Calculated properties

| Compound | Symmetry | System | Theory | Remark | Result | expt. |
|---|---|---|---|---|---|---|
| Zr(C₂O₄)(OH)₂ | C2/c, No. 15 | (111̄)-oriented surface, H-terminated, with O beneath | r²SCAN | - | surface formation energy 0.37 J/m2 | - |
| AgIn₂SbTe₂ | Cmc2₁, No. 36 | point defect Sb(Te) | HSE06 | - | acceptor ionization energy (0/-1) 0.07 eV; Ec − ε(0/-1) 0.40 eV | - |
| T2-MgAl₂C₂ | P3̄m1, No. 164 | vanadium-for-Mg substitution | r2SCAN with HSE06 band edges | - | ε(+2/+1) − Ev 0.12 eV; Ec − ε(+2/+1) 2.38 eV; ε(+1/0) − Ev 0.65 eV; donor ionization energy (+1/0) 1.84 eV | - |
| CdZn7Se8 | F-43m | (210) surface, ending in Se (out of 3 Se) over Se, from the bulk band edges | HSE06 | - | E_vac − E_VBM 6.74 eV | - |
| Ca₃Rh₂Ga₃ | Pnma, No. 62 | neutral point defect V(Rh), in the rhodium-rich limit | r²SCAN | - | ΔEf 2.27 eV | - |
| Ho2Zn(SO4)2(TeO3)2 | P-1 | (001) surface, ending in Ho over O, from the bulk band edges | HSE06 | 4f levels left out | electron affinity (EA) 2.79 eV | - |
| AgCuAl₂Se₄ | I4̄2m, No. 121 | (001)-oriented surface, terminated by Ag (out of AgCu), with 2 Se beneath and, on the other side, terminated by Cu (out of AgCu), with 2 Se beneath | r²SCAN | - | average surface energy 0.33 J/m2; mean tensile surface stress averaged over in-plane directions -0.2 N/m | - |
| BₓGa₁₋ₓN (x = 0.75) | P6₃/mmc, No. 194 | random-alloy phase | HSE06 | The cell didn't keep the structure that is given, since its atoms moved up to 1.3 Å from their sites, so its values are those of a distorted form | calculated band gap with SOC 4.23 eV | - |
| ScAlCO | P6₃mc, No. 186 | point defect V(Sc) | HSE06 | - | ε(-2/-3) − Ev 0.98 eV; Ec − ε(-2/-3) 1.20 eV | - |
| Nb₂Ir₂GaSb | I4̄2d, No. 122 | point defect C(Sb), under the most favorable growth conditions for the defect | r2SCAN with HSE06 band edges | - | charge-state +1 formation energy (EF at the VB maximum) 5.83 eV; charge-state 0 formation energy (EF at the VB maximum) 5.75 eV; charge-state -1 formation energy (EF at the VB maximum) 5.76 eV | - |
| Mn4Co3 | R-3 | (11-20) surface, ending in half a plane of Mn over MnCo | r²SCAN | - | shift of the outer Mn atoms toward the vacuum, relative to the slab midplane -0.06 angstrom | - |
| stannic sulfide | Fd3̄m, No. 227 | (111)-oriented surface, terminated by a half layer of Sn, with 4 S beneath, from the bulk band edges | r²SCAN | - | E_vac − E_VBM 6.41 eV | SnS2 (P-3m1): ionisation energy 6.54 eV |